Calculated properties

formula, symmetry, method, result
Bi5Ir3Mo12O48, "P1, triclinic", DFT-r2SCAN, energy above competing phases 36 meV/atom
K6NaCu7Te7, "P63/m, hexagonal", r²SCAN+rVV10, volume 27.4 Å³ per atom
CaP2O6 (calcium metaphosphate), "C2/c, monoclinic", r²SCAN+rVV10, bulk modulus 52 GPa
RbSbO2, C2/c, DFT-r2SCAN, bulk modulus 27 GPa